Ge2Si(100) surface (Cmc21, No. 36), hydrogen-terminated film, 11.8 Å thick | HSE06 hybrid DFT | conduction band minimum below the vacuum level: 3.15 eV
IrLaMgSi2(100) surface (I-4m2, No. 119), film thickness 8.2 Å | vdW-DF2 (remark: doubtful: it includes the strain energy of another functional's geometry) | surface energy γ: 1.23 J/m²
BiPdBaSb (Cmcm, No. 63) | DFT (PBEsol) | formation energy per atom: -0.76 eV per atom
Hf3Sn2S3Se7 (P3m1), Sb substituting for S (site 2 of 3), 1 in 9 | rVV10 | energy of substitution: 3.22 eV
CoFe3Mn(010) surface (Cm, No. 8), film thickness 3.9 Å | DFT (PBEsol) | surface energy γ: 2.87 J/m²
TiCoGe (Pnma), (100) surface, 9.2 Å film | HSE06 hybrid DFT | calculated band gap: 0.00 eV
Zn2RbBO3Br2 (R32, No. 155), point defect Se_Br, 1/8 substitution | HSE06 hybrid DFT (remark: doubtful: it includes the strain energy of another functional's geometry) | energy of substitution: 2.59 eV
Cu3SrGe2 (P63/mmc, No. 194), neutral point defect Sr_i, vs. pure elements, 36 atoms/cell | DFT (PBEsol) | defect formation enthalpy ΔHf: 2.25 eV